Calculations on tetragonal ordered SrSe0.5S0.5 (#123) with PET-OMat-S+D3(BJ) (machine-learned potential) yield a mixing enthalpy with respect to Fm-3m SrSe and Fm-3m SrS of 14.74 meV/atom.
Calculations on Sr4Se3S (Pm-3m) with DFT-PBEsol (remark: doubtful: it includes the strain energy of another functional's geometry) yield a mixing enthalpy with respect to Fm-3m SrSe and Fm-3m SrS of 10.27 meV/atom.